Simulation summary

According to optB88-vdW//rev-vdW-DF2, decomposition of SiH3CH3* to CH3* + SiH3* on t-MoSi2(112) with Si termination and a precoverage of 4.0 N(CH3)2/nm² (surface cell area 1.24 nm²) (remark: the same calculation in rev-vdW-DF2 missed its lab check on clean surfaces' barriers; an adsorbed state may be short-lived; the barrier may be too low, as DFT didn't follow the whole path) has a reverse barrier height, Eb,rev, from products at infinite separation on the surface of 2.12 eV. At the RPBE on r²SCAN geometries level, vacancy-mediated Y diffusion in NbC (space group Fm-3m) (occupying the Nb lattice site, associated with a missing Nb atom) (remark: not checked against measurements; the ideal crystal is unstable in this method; activation energies built on it missed their lab check) shows a barrier to long-range 3D migration of 4.69 eV and a maximum saddle-point energy of the dopant-moving jumps, with the lowest dopant–vacancy pair as zero of 4.09 eV. At the LAK on r²SCAN geometries level, an O atom (bonded to 3 Ga; 2.09 Å from the defect) at an O vacancy (charge 0; the missing O was bonded to 4 Ga; nearest metals Ga at 2.0 Å, Ga at 2.1 Å, Ga at 2.3 Å, Ga at 2.3 Å and Ga at 3.1 Å) in non-crystalline Ga2O3 (remark: such values missed their lab check; a learned potential made the glass) shows a C_Q(¹⁷O) of 4.89 MHz. According to BEEF-vdW on rev-vdW-DF2 geometries, an ordered monolayer of the thiol C7H8S (R-SH → RS* + ½ H2, R = benzyl) on clean Ag(111) single-crystal surface (coverage 3.47 molecules nm⁻², 1 per surface cell) (remark: not checked against measurements) has a work function of the surface without the monolayer of 4.68 eV. According to binary-encounter-Bethe (BEB) theory on G0W0 levels//ωB97X-D3(BJ), gaseous SiF3(O2CH) (name: trifluoro(formato)silane) (remark: not checked against measurements) has a total ionization cross section at an incident electron energy of 200 eV of 9.10 Å², a total ionization cross section at an incident electron energy of 500 eV of 5.92 Å² and a total ionization cross section at an incident electron energy of 1000 eV of 3.74 Å². According to HSE06 ΔSCF on r²SCAN+rVV10 geometries, a Ta atom (bonded to 5 Cl, and to F of the surface) of intact adsorbed TaCl5 on β-Si3N4(0001):F,NH (6.0 and 6.0 nm⁻²) (at a coverage of 0.67/nm²) (remark: not checked against measurements; less sure, as electrons probably drifted into a level that the hole pulls down; less sure for a transition metal in a compound) has a Ta 4f7/2 binding energy shift relative to Ta bonded to 5 Cl in gas-phase TaCl5 of -1.03 eV. At the HSE06 hybrid DFT level, interstitial H near the pseudomorphic Al0.25Ga0.75As/GaAs(001) interface (2.8 Å into the Al0.25Ga0.75As from interface 1, bonded to 1 As + 1 Ga at charge +1, bonded to 1 Al at charge -1) (remark: one site in one model; its depth differs with its charge; this method missed its lab check) shows an effective electron correlation energy, U_eff, of the defect in charge state 0 of -1.10 eV. At the rev-vdW-DF2 level, OH on (1×1)-H/Co(0001), H at fcc sites (adsorbed without dissociation, 1.19/nm²) (remark: not checked against measurements; at best metastable, as a reacted form is lower in r2SCAN+rVV10; a bond of the surface opens) shows an energy of adsorption, negative when adsorption is favorable of -2.11 eV. According to r²SCAN+rVV10, a shorted capacitor of polar (Pca21) Hf0.5Zr0.5O2 (111) between Ru(0001) electrodes (6 cation planes thick, ordered alloy, hcp Ru strained to fit the film, abrupt single-domain model, polarization counted from cubic fluorite, with V in place of all the outermost cations and 1/2 O added for each outermost cation at its top interface, polarized toward the top interface) (remark: not checked against measurements; sensitive to spin; the film became distorted at an interface) has an out-of-plane electric field in the film (negative when opposite to the polarization) of 4.9 MV/cm. At the r2SCAN meta-GGA level, a Ga atom (bonded to 4 O; 3.93 Å from the defect) at an O vacancy with one H 3.6 Å away (charge -1; as H on metal; the missing O was bonded to 1 Ga and 3 Zn; the metals nearest to the vacant site are Zn at 1.2 Å, Ga at 1.6 Å, Zn at 2.4 Å, Ga at 3.0 Å and Ga at 3.5 Å) in amorphous In-Ga-Zn oxide (In:Ga:Zn = 1:3:2) (remark: such values missed their lab check; a learned potential made the glass; metals trap two of the electrons, and in HSE06 such forms are almost never as stable as charge +1) shows a ⁷¹Ga QCC (C_Q) of 14.1 MHz and an asymmetry parameter of the nuclear quadrupole interaction of 0.82. At the r²SCAN ΔSCF level, Ca on Hf's site next to interstitial Cu in monoclinic HfO2 (space group P21/c) (charge -1, atom: Ca with 7 O at 2.27 to 2.37 Å and 1 Cu at 2.68 Å, part of the defect) (remark: such values missed their lab check, which had only other elements) shows a Ca 2p core-level binding energy shift relative to substitutional Ca on the Hf site in charge state -2 of 0.22 eV, an initial-state contribution to the Ca 2p core-level shift relative to substitutional Ca on the Hf site in charge state -2 of 0.35 eV and a final-state contribution to the Ca 2p core-level shift relative to Ca on the Hf site in charge state -2 of -0.13 eV. According to harmonic transition-state theory on rev-vdW-DF2, the reaction Ni(CH2CHCH2)2* → Ni(CH2CHCH2)* + CH2CHCH2* on Ni-terminated δ-Ni2Si(100) (axes b < a < c) precovered with 13.4 Si per nm² (1.05 nm² cell) (remark: this method missed its lab check on clean surfaces' barriers; the surface itself rearranges; may be too fast, as any rise to the separated fragments isn't counted) has a log₁₀ of the forward rate constant kf (s⁻¹) at 200 °C of 9.7, a log₁₀ of the forward rate constant kf (s⁻¹) at 300 °C of 10.3, a log₁₀ of the forward rate constant kf (s⁻¹) at 400 °C of 10.6 and a log₁₀ of the surface reaction probability per collision from the gas phase at 300 °C of 0.0.